formula	system	functional	remark	log10 of the forward rate constant in s⁻¹ (200 °C)	log10 of the forward rate constant in s⁻¹ (300 °C)	log10 of the forward rate constant in s⁻¹ (400 °C)
the reaction TiCpCl3* → TiCpCl2* + Cl* on Si-terminated C54-TiSi2(111) precovered with 3.7 N(CH3)2 per nm²	1.36 nm² cell	harmonic transition-state theory on RPBE//rev-vdW-DF2	the layer rearranges into a higher form than its reference, and a lower one may exist; may be too fast, as any rise to the separated fragments isn't counted; the reactant is unbound in this method, so this means little	-2.1	0.5	2.3